rev-vdW-DF2 predicts that Mo(PF₃)₆* → Mo(PF₃)₅* + PF₃* on tetragonal MoSi₂(112) (Si-terminated) with 1.2 N(CH₃)₂/nm² preadsorbed (1.65 nm² surface supercell) has a Mo-P distance in the transition state (breaking bond) of 3.59 Å, a magnitude of the transition state's imaginary frequency (rigid slab) of 46 cm-1, a net Bader charge on the adsorbate in the transition state of -0.36 e and a zero-point correction to the forward barrier of -0.05 eV.